Calculated properties

compound & space group & theory & result \\
\hline
Zr₂N₂Se & P6₃/mmc & r²SCAN & calculated E_gap 0.67 eV \\
Cu₂ZnSiTe₂Se₂ & C2 & HSE & mean atomic volume 24.2 A^3/atom \\